| formula | system | theory | remark | result |
|---|---|---|---|---|
| a-GaZnO (Ga:Zn = 1:5) | O atom (neighbours Zn at 1.90 Å (which has 4 O), Zn at 1.94 Å (5 O), Zn at 1.97 Å (4 O); 2.48 Å from the defect) at interstitial H (charge 0; as H on metal; nearest metals Zn at 1.7 Å, Zn at 1.8 Å, Zn at 2.4 Å, Zn at 2.7 Å and Zn at 3.4 Å) | LAK on r2SCAN geometries | a learned potential made the glass; the structure isn't a minimum in HSE06; this form is never the stable one in HSE06 | net s spin on the atom (in its PAW sphere) 0.004 electrons; net p spin on the atom (in its PAW sphere) 0.150 electrons |
| amorphous In-Ga-Zn oxide (In:Ga:Zn = 4:2:3) | O atom (neighbours Ga at 2.05 Å (which has 5 O), In at 2.08 Å (5 O), In at 2.14 Å (4 O); 2.84 Å from the defect) at an O vacancy (charge +1; the missing O was bonded to 3 In; nearest metals In at 1.9 Å, In at 2.2 Å, In at 2.3 Å, Ga at 3.0 Å and Zn at 3.1 Å) | r2SCAN meta-GGA | a learned potential made the glass; it may ionize in a larger cell; this form is never the stable one in HSE06 | net s spin on the atom (in its PAW sphere) 0.005 electrons; net p spin on the atom (in its PAW sphere) 0.053 electrons |
| amorphous InGaZnO4 | Ga atom (neighbours O at 1.79, 1.82 and 1.88 Å; nearest metal Zn at 3.10 Å; 1.86 Å from the defect) with the most spin in its sphere at an O vacancy (charge +1; the missing O was bonded to 1 In, 1 Ga and 2 Zn; nearest metals Ga at 1.9 Å, Zn at 2.0 Å, In at 2.5 Å, Zn at 2.6 Å and Zn at 3.3 Å) | LAK on r2SCAN geometries | a learned potential made the glass; it may ionize in a larger cell; this form is never the stable one in HSE06 | net s spin on the atom (in its PAW sphere) 0.061 electrons; net p spin on the atom (in its PAW sphere) 0.072 electrons; net d spin on the atom (in its PAW sphere) 0.011 electrons |
| amorphous Ga-Zn oxide (Ga:Zn = 1:2) | Zn atom (neighbours O at 1.91, 1.95, 2.20 and 2.27 Å; nearest metal Zn at 3.15 Å; 2.1 Å from the defect) at an O vacancy (charge +1; the missing O was bonded to 4 Zn; nearest metals Zn at 1.7 Å, Zn at 2.1 Å, Zn at 2.1 Å, Zn at 2.6 Å and Zn at 3.2 Å) | HSE06 on r2SCAN geometries | a learned potential made the glass; this form is never the stable one in HSE06 | net s spin on the atom (in its PAW sphere) 0.029 electrons; net p spin on the atom (in its PAW sphere) 0.023 electrons; net d spin on the atom (in its PAW sphere) 0.004 electrons |
| amorphous multicomponent oxide with In, Ga and Zn cations in a mole ratio of 5:1:6 | Ga atom (neighbours O at 1.78, 1.84, 1.84 and 1.90 Å; nearest metal Zn at 2.82 Å; 3.33 Å from the defect) at interstitial H (charge 0; as H on metal; nearest metals Zn at 1.7 Å, Zn at 1.7 Å, In at 3.0 Å, Ga at 3.3 Å and Zn at 3.7 Å) | LAK on r2SCAN geometries | a learned potential made the glass; the structure isn't a minimum in HSE06; this form is never the stable one in HSE06 | net s spin on the atom (in its PAW sphere) -0.001 electrons; net p spin on the atom (in its PAW sphere) -0.002 electrons; net d spin on the atom (in its PAW sphere) 0.002 electrons |
| a-InGaO (In:Ga = 1:2) | In atom (neighbours O at 2.10, 2.11, 2.12, 2.14 and 2.15 Å; nearest metal Ga at 2.93 Å; 4.26 Å from the defect) at an O vacancy holding two H (charge +1; as two H on metals; the missing O was bonded to 1 In and 2 Ga; nearest metals Ga at 1.8 Å, In at 2.4 Å, In at 3.1 Å, Ga at 3.3 Å and Ga at 3.4 Å) | LAK on r2SCAN geometries | a learned potential made the glass; this form is never the stable one in HSE06 | net s spin on the atom (in its PAW sphere) 0.001 electrons; net p spin on the atom (in its PAW sphere) 0.001 electrons; net d spin on the atom (in its PAW sphere) 0.001 electrons |
| amorphous Ga$_{2}$O$_{3}$ (a-Ga$_{2}$O$_{3}$) | Ga atom (neighbours O at 1.88, 1.89, 1.95, 1.95 and 2.07 Å; nearest metal Ga at 2.84 Å; 4.44 Å from the defect) at an O vacancy holding one H (charge 0; as H on metal; the missing O was bonded to 3 Ga; nearest metals Ga at 1.9 Å, Ga at 2.0 Å, Ga at 3.0 Å, Ga at 3.0 Å and Ga at 3.0 Å) | r2SCAN meta-GGA | a learned potential made the glass; this form is never the stable one in HSE06 | net s spin on the atom (in its PAW sphere) 0.005 electrons; net p spin on the atom (in its PAW sphere) 0.002 electrons; net d spin on the atom (in its PAW sphere) 0.001 electrons |
| amorphous multicomponent oxide with In, Ga and Zn cations in a mole ratio of 2:3:1 | In atom (neighbours O at 2.04, 2.11, 2.14, 2.20 and 2.25 Å; nearest metal Zn at 3.06 Å; 4.73 Å from the defect) at an O vacancy (charge +1; the missing O was bonded to 1 In, 1 Ga and 2 Zn; nearest metals Zn at 1.9 Å, Zn at 1.9 Å, Ga at 2.0 Å, In at 2.4 Å and In at 3.3 Å) | r2SCAN meta-GGA | a learned potential made the glass; the structure isn't a minimum in HSE06; this form is never the stable one in HSE06 | net s spin on the atom (in its PAW sphere) 0.002 electrons; net p spin on the atom (in its PAW sphere) 0.000 electrons; net d spin on the atom (in its PAW sphere) 0.000 electrons |
| amorphous In-Ga-Zn oxide (In:Ga:Zn = 2:1:1) | In atom (neighbours O at 2.08, 2.11, 2.20, 2.20 and 2.32 Å; nearest metal Zn at 3.14 Å; 2.27 Å from the defect) at an O vacancy (charge +1; the missing O was bonded to 2 In and 2 Zn; nearest metals Zn at 2.2 Å, In at 2.2 Å, In at 2.3 Å, Zn at 2.5 Å and Zn at 3.5 Å) | r2SCAN meta-GGA | a learned potential made the glass; it may ionize in a larger cell; this form is never the stable one in HSE06 | net s spin on the atom (in its PAW sphere) 0.029 electrons; net p spin on the atom (in its PAW sphere) 0.020 electrons; net d spin on the atom (in its PAW sphere) 0.007 electrons |
| amorphous multicomponent oxide with In, Ga and Zn cations in a mole ratio of 2:2:1 | Zn atom (neighbours O at 1.95, 1.95, 1.97 and 2.06 Å; H at 2.03 Å; nearest metal Zn at 2.92 Å; 2.03 Å from the defect) at interstitial H (charge 0; as H on metal; nearest metals Zn at 2.0 Å, Zn at 2.1 Å, Ga at 2.8 Å, Zn at 2.9 Å and Ga at 3.0 Å) | HSE06 on r2SCAN geometries | a learned potential made the glass; this form is never the stable one in HSE06 | net s spin on the atom (in its PAW sphere) -0.008 electrons; net p spin on the atom (in its PAW sphere) -0.004 electrons; net d spin on the atom (in its PAW sphere) 0.023 electrons |
| amorphous multicomponent oxide with In, Ga and Zn cations in a mole ratio of 2:1:2 | In atom (neighbours O at 2.06, 2.07, 2.13 and 2.13 Å; nearest metal Zn at 3.14 Å; 1.91 Å from the defect) at an O vacancy (charge +1; the missing O was bonded to 1 In, 1 Ga and 1 Zn; nearest metals Zn at 1.8 Å, In at 1.9 Å, Ga at 2.4 Å, Zn at 3.0 Å and In at 3.3 Å) | HSE06 on r2SCAN geometries | a learned potential made the glass; this form is never the stable one in HSE06 | net s spin on the atom (in its PAW sphere) 0.036 electrons; net p spin on the atom (in its PAW sphere) 0.031 electrons; net d spin on the atom (in its PAW sphere) 0.017 electrons |
| amorphous In-Ga-Zn oxide (In:Ga:Zn = 1:1:2) | O atom (neighbours Ga at 1.81 Å (which has 3 O), In at 2.10 Å (6 O), In at 2.25 Å (6 O); 2.85 Å from the defect) at an O vacancy (charge +1; the missing O was bonded to 1 Ga and 3 Zn; nearest metals Ga at 1.8 Å, Zn at 2.1 Å, Zn at 2.2 Å, Zn at 2.2 Å and In at 2.9 Å) | LAK on r2SCAN geometries | a learned potential made the glass; it may ionize in a larger cell; this form is never the stable one in HSE06 | net s spin on the atom (in its PAW sphere) 0.005 electrons; net p spin on the atom (in its PAW sphere) 0.058 electrons |
| a-GaZnO (Ga:Zn = 2:1) | Zn atom (neighbours O at 1.92, 1.92 and 2.00 Å; nearest metal Ga at 2.62 Å; 4.79 Å from the defect) at an O vacancy holding one H (charge 0; as H on metal; the missing O was bonded to 2 Ga and 1 Zn; nearest metals Zn at 1.8 Å, Ga at 1.8 Å, Ga at 2.4 Å, Ga at 3.0 Å and Ga at 3.3 Å) | r2SCAN meta-GGA | a learned potential made the glass; this form is never the stable one in HSE06 | net s spin on the atom (in its PAW sphere) 0.028 electrons; net p spin on the atom (in its PAW sphere) 0.039 electrons; net d spin on the atom (in its PAW sphere) 0.024 electrons |
| amorphous multicomponent oxide with In, Ga and Zn cations in a mole ratio of 1:2:1 | H atom (neighbours Ga at 1.69 Å (which has 4 O), In at 2.23 Å (4 O); nearest O at 2.56 and 2.69 Å) at an O vacancy holding one H (charge 0; as H on metal; the missing O was bonded to 2 In, 1 Ga and 1 Zn; nearest metals In at 1.7 Å, Zn at 1.9 Å, Ga at 2.5 Å, In at 2.7 Å and Zn at 3.9 Å) | LAK on r2SCAN geometries | a learned potential made the glass; this form is never the stable one in HSE06 | net s spin on the atom (in its PAW sphere) 0.034 electrons |
| a-GaZnO (Ga:Zn = 1:1) | Ga atom (neighbours O at 1.83, 1.85 and 1.87 Å; nearest metal Zn at 2.88 Å; 1.8 Å from the defect) with the most spin in its sphere at an O vacancy (charge +1; the missing O was bonded to 1 Ga and 2 Zn; nearest metals Ga at 1.8 Å, Zn at 2.1 Å, Zn at 2.2 Å, Ga at 2.9 Å and Ga at 3.3 Å) | LAK on r2SCAN geometries | a learned potential made the glass; this form is never the stable one in HSE06 | net s spin on the atom (in its PAW sphere) 0.056 electrons; net p spin on the atom (in its PAW sphere) 0.055 electrons; net d spin on the atom (in its PAW sphere) 0.018 electrons |
| amorphous In-Ga-Zn oxide (In:Ga:Zn = 3:1:1) | O atom (neighbours Ga at 1.85 Å (which has 5 O), Zn at 2.06 Å (5 O), In at 2.11 Å (4 O), In at 2.20 Å (6 O); 3.52 Å from the defect) at an O vacancy holding one H (charge 0; as H on metal; the missing O was bonded to 3 In; nearest metals In at 2.0 Å, In at 2.1 Å, In at 2.1 Å, Ga at 3.5 Å and In at 3.8 Å) | HSE06 on r2SCAN geometries | a learned potential made the glass; it may ionize in a larger cell; this form is never the stable one in HSE06 | net s spin on the atom (in its PAW sphere) 0.012 electrons; net p spin on the atom (in its PAW sphere) 0.079 electrons |
| a-InGaO (In:Ga = 1:5) | Ga atom (neighbours O at 1.81, 1.82 and 1.84 Å; nearest metal Ga at 2.74 Å; 2.36 Å from the defect) with the most spin in its sphere at an O vacancy (charge +1; the missing O was bonded to 3 Ga; nearest metals Ga at 1.8 Å, Ga at 2.2 Å, Ga at 2.4 Å, Ga at 3.4 Å and Ga at 3.5 Å) | LAK on r2SCAN geometries | a learned potential made the glass; this form is never the stable one in HSE06 | net s spin on the atom (in its PAW sphere) 0.060 electrons; net p spin on the atom (in its PAW sphere) 0.100 electrons; net d spin on the atom (in its PAW sphere) 0.012 electrons |
| a-InZnO (In:Zn = 1:2) | O atom (neighbours Zn at 1.97 Å (which has 4 O), Zn at 2.01 Å (3 O), In at 2.21 Å (5 O), In at 2.27 Å (6 O); 3.26 Å from the defect) at an O vacancy (charge +1; the missing O was bonded to 3 Zn; nearest metals Zn at 1.7 Å, Zn at 1.8 Å, Zn at 2.1 Å, Zn at 2.9 Å and Zn at 3.2 Å) | LAK on r2SCAN geometries | a learned potential made the glass; it may ionize in a larger cell; this form is never the stable one in HSE06 | net s spin on the atom (in its PAW sphere) 0.006 electrons; net p spin on the atom (in its PAW sphere) 0.045 electrons |
| amorphous multicomponent oxide with In, Ga and Zn cations in a mole ratio of 1:4:1 | O atom (neighbours Ga at 1.88 Å (which has 4 O), Ga at 2.05 Å (5 O), In at 2.16 Å (4 O), Ga at 2.33 Å (6 O); 3.24 Å from the defect) at an O vacancy (charge +1; the missing O was bonded to 1 In, 1 Ga and 1 Zn; nearest metals In at 2.0 Å, Ga at 2.1 Å, Zn at 2.2 Å, Ga at 3.3 Å and Ga at 3.7 Å) | r2SCAN meta-GGA | a learned potential made the glass; this form is never the stable one in HSE06 | net s spin on the atom (in its PAW sphere) 0.008 electrons; net p spin on the atom (in its PAW sphere) 0.061 electrons |
| amorphous In-Ga-Zn oxide (In:Ga:Zn = 2:1:3) | Zn atom (neighbours O at 1.88, 1.93 and 1.99 Å; H at 1.61 Å; nearest metal In at 2.94 Å; 1.61 Å from the defect) at interstitial H (charge 0; as H on metal; nearest metals Zn at 1.6 Å, Zn at 1.7 Å, Zn at 1.9 Å, Zn at 3.2 Å and Zn at 3.2 Å) | r2SCAN meta-GGA | a learned potential made the glass; the structure isn't a minimum in HSE06; this form is never the stable one in HSE06 | net s spin on the atom (in its PAW sphere) 0.007 electrons; net p spin on the atom (in its PAW sphere) 0.027 electrons; net d spin on the atom (in its PAW sphere) 0.043 electrons |
| a-GaZnO (Ga:Zn = 5:1) | Ga atom (neighbours O at 1.82, 1.85, 1.87 and 1.87 Å; nearest metal Ga at 2.79 Å; 4.12 Å from the defect) at an O vacancy (charge +1; the missing O was bonded to 3 Ga; nearest metals Ga at 1.6 Å, Ga at 2.3 Å, Ga at 2.5 Å, Ga at 2.9 Å and Ga at 3.3 Å) | HSE06 on r2SCAN geometries | a learned potential made the glass; it may ionize in a larger cell; this form is never the stable one in HSE06 | net s spin on the atom (in its PAW sphere) 0.007 electrons; net p spin on the atom (in its PAW sphere) 0.004 electrons; net d spin on the atom (in its PAW sphere) 0.001 electrons |
| amorphous In-Zn oxide (In:Zn = 2:1) | O atom (neighbours Zn at 2.02 Å (which has 4 O), In at 2.09 Å (6 O), Zn at 2.09 Å (5 O), In at 2.16 Å (5 O); 2.66 Å from the defect) at interstitial H (charge 0; as H on metal; nearest metals Zn at 1.7 Å, In at 2.1 Å, Zn at 3.0 Å, Zn at 3.3 Å and In at 3.4 Å) | HSE06 on r2SCAN geometries | a learned potential made the glass; the structure isn't a minimum in HSE06; this form is never the stable one in HSE06 | net s spin on the atom (in its PAW sphere) 0.002 electrons; net p spin on the atom (in its PAW sphere) 0.070 electrons |
| amorphous multicomponent oxide with In, Ga and Zn cations in a mole ratio of 1:3:6 | O atom (neighbours Zn at 1.89 Å (which has 4 O), Ga at 1.93 Å (3 O), Zn at 2.10 Å (4 O), Zn at 2.11 Å (5 O); 3.66 Å from the defect) at an O vacancy holding one H (charge 0; as H on metal; the missing O was bonded to 2 Ga and 1 Zn; nearest metals Ga at 1.8 Å, Zn at 2.0 Å, Ga at 2.4 Å, Zn at 2.5 Å and Zn at 3.1 Å) | HSE06 on r2SCAN geometries | a learned potential made the glass; it may ionize in a larger cell; this form is never the stable one in HSE06 | net s spin on the atom (in its PAW sphere) 0.006 electrons; net p spin on the atom (in its PAW sphere) 0.060 electrons |
| amorphous In-Ga-Zn oxide (In:Ga:Zn = 1:3:2) | Ga atom (neighbours O at 1.81, 1.88, 1.92 and 1.92 Å; H at 2.00 Å; nearest metal Ga at 2.86 Å; 1.89 Å from the defect) at an O vacancy holding one H (charge 0; as H on metal; the missing O was bonded to 3 Ga; nearest metals Ga at 1.9 Å, Ga at 1.9 Å, Ga at 2.5 Å, Ga at 3.3 Å and Ga at 3.3 Å) | HSE06 on r2SCAN geometries | a learned potential made the glass; this form is never the stable one in HSE06 | net s spin on the atom (in its PAW sphere) 0.003 electrons; net p spin on the atom (in its PAW sphere) 0.004 electrons; net d spin on the atom (in its PAW sphere) 0.001 electrons |